DFT results

compound & symmetry & system & measured & theory & result \\
\hline
orthorhombic ZrCuTlS3 & Cmcm & - & - & r²SCAN+rVV10 & ρ 5.96 g/cm^3; decomposition energy (negative if stable) -34 meV atom⁻¹; energy of cohesion 4.80 eV per atom \\
tetragonal RuLaSi3 & I4mm & - & - & r2SCAN meta-GGA & ρ 5.94 g/cm^3; decomposition energy (negative if stable) 4 meV atom⁻¹; energy of cohesion 5.58 eV per atom; total density of states (TDOS) at E_F 0.37 per eV per atom \\
tetragonal ZnBaPF & P4/nmm & - & - & r2SCAN meta-GGA & ρ 5.15 g/cm^3; energy of cohesion 4.05 eV per atom \\
orthorhombic perovskite CoCaO3 & - & - & - & r²SCAN+U & ρ 4.53 g/cm^3; decomposition energy (negative if stable) 102 meV atom⁻¹; total density of states (TDOS) at E_F 0.04 per eV per atom \\
monoclinic MnN4H8Cl2 & C2/m & - & - & r²SCAN+rVV10 & ρ 2.19 g/cm^3; decomposition energy (negative if stable) 145 meV atom⁻¹; energy of cohesion 3.45 eV per atom \\
rhombohedral perovskite CoLaO3 & - & - & density 7280 kg/m³ (298 K, theoretical density from lattice constants) & r²SCAN+U & ρ 7.06 g/cm^3 \\
tetragonal Fr2GeRnF6 & I4/mmm & - & - & r²SCAN+rVV10 & ρ 6.19 g/cm^3; decomposition energy (negative if stable) 35 meV atom⁻¹ \\
rock salt CsF & - & - & density 4.64 g/cm³ (single crystal), cohesive energy 711 kJ/mol (heats of formation) & r²SCAN+rVV10 & ρ 4.79 g/cm^3; decomposition energy (negative if stable) -359 meV atom⁻¹; energy of cohesion 3.75 eV per atom \\
HgMo2F6 & Fm-3m & - & - & r²SCAN+U & ρ 5.75 g/cm^3; decomposition energy (negative if stable) 146 meV atom⁻¹ \\
CsNaO & P63mc & - & - & DFT (PBE) & ρ 3.69 g/cm^3; decomposition energy (negative if stable) 93 meV atom⁻¹; energy of cohesion 2.64 eV per atom \\
CuSe2O5 & C2/c & - & - & r²SCAN+rVV10 & ρ 4.18 g/cm^3; decomposition energy (negative if stable) 35 meV atom⁻¹; energy of cohesion 3.75 eV per atom \\
hexagonal Zn3Co2La & P6/mmm & - & - & DFT (PBE) & ρ 7.64 g/cm^3; decomposition energy (negative if stable) 66 meV atom⁻¹; energy of cohesion 3.10 eV per atom; total density of states (TDOS) at E_F 1.07 per eV per atom \\
tetragonal LiNa2BN2 & P42/mnm & - & - & r2SCAN meta-GGA & ρ 1.99 g/cm^3; energy of cohesion 3.92 eV per atom \\
monoclinic RhI3 & C2/m & spin polarisation off & RhI3 (monoclinic, C2/m): density 6.4 g/cm³ (298 K) & r²SCAN+rVV10 & ρ 6.17 g/cm^3; energy of cohesion 2.90 eV per atom \\
hexagonal PbAuK & P63/mmc & - & - & HSE06 hybrid DFT & ρ 7.75 g/cm^3; decomposition energy (negative if stable) 165 meV atom⁻¹ \\
hexagonal Zn3KCs2As3 & P63/mmc & - & - & r²SCAN+rVV10 & ρ 4.70 g/cm^3; decomposition energy (negative if stable) 0 meV atom⁻¹; energy of cohesion 2.44 eV per atom \\
B4AsP3 & P-43m & - & - & r2SCAN meta-GGA & ρ 3.61 g/cm^3; decomposition energy (negative if stable) 19 meV atom⁻¹; energy of cohesion 5.10 eV per atom \\
C4H2S4 & P1 & - & - & rev-vdW-DF2 & ρ 1.95 g/cm^3; decomposition energy (negative if stable) 260 meV atom⁻¹ \\
cubic CoLiK2F6 & Fm-3m & - & - & r²SCAN+U & ρ 3.42 g/cm^3; decomposition energy (negative if stable) -21 meV atom⁻¹ \\
rhombohedral HgHf2S & R-3m & - & - & r2SCAN meta-GGA & ρ 12.60 g/cm^3; decomposition energy (negative if stable) 64 meV atom⁻¹; energy of cohesion 4.88 eV per atom; total density of states (TDOS) at E_F 0.50 per eV per atom \\
rhombohedral YSb3F12 & R3m & - & - & r²SCAN+D3 & ρ 4.04 g/cm^3; decomposition energy (negative if stable) 66 meV atom⁻¹ \\
rhombohedral PdLaO3 & R-3c & - & - & DFT (PBEsol) & ρ 7.75 g/cm^3; total density of states (TDOS) at E_F 0.42 per eV per atom \\
rhombohedral CoSiTe3 & R-3 & - & - & r²SCAN+rVV10 & ρ 6.15 g/cm^3; decomposition energy (negative if stable) 86 meV atom⁻¹; energy of cohesion 3.58 eV per atom \\
high-pressure UO3 & - & - & density 8.85 g/cm³ (η, X-ray) & r2SCAN meta-GGA & ρ 8.80 g/cm^3; decomposition energy (negative if stable) 17 meV atom⁻¹; energy of cohesion 6.71 eV per atom \\
orthorhombic Ga9Ir2Np3 & Immm & - & - & r2SCAN meta-GGA & ρ 11.26 g/cm^3; decomposition energy (negative if stable) 27 meV atom⁻¹; energy of cohesion 4.35 eV per atom; total density of states (TDOS) at E_F 0.29 per eV per atom \\
tetragonal Th2CuBaS5 & I4/mcm & - & - & r2SCAN meta-GGA & ρ 6.61 g/cm^3; decomposition energy (negative if stable) 129 meV atom⁻¹; energy of cohesion 5.63 eV per atom; total density of states (TDOS) at E_F 0.24 per eV per atom \\
tetragonal TlKI2 & I41/amd & - & - & r2SCAN meta-GGA & ρ 4.67 g/cm^3; decomposition energy (negative if stable) 1 meV atom⁻¹; energy of cohesion 2.59 eV per atom \\
cubic AlVOs2 & Fm-3m & - & - & r2SCAN meta-GGA & ρ 14.12 g/cm^3; decomposition energy (negative if stable) -96 meV atom⁻¹; energy of cohesion 6.70 eV per atom; total density of states (TDOS) at E_F 0.16 per eV per atom \\
YAu2Cd & Fm-3m & - & - & r2SCAN meta-GGA & ρ 11.89 g/cm^3; energy of cohesion 3.73 eV per atom; total density of states (TDOS) at E_F 0.48 per eV per atom \\
orthorhombic MoSmO3 & Pnma & - & - & r2SCAN meta-GGA & ρ 7.76 g/cm^3; decomposition energy (negative if stable) 107 meV atom⁻¹ \\
Cs3Co2O5 & P212121 & - & - & r²SCAN+U & ρ 4.81 g/cm^3; decomposition energy (negative if stable) 44 meV atom⁻¹ \\
KPt5Si3 & Cmcm & - & - & r2SCAN meta-GGA & ρ 11.58 g/cm^3; energy of cohesion 5.47 eV per atom; total density of states (TDOS) at E_F 0.31 per eV per atom \\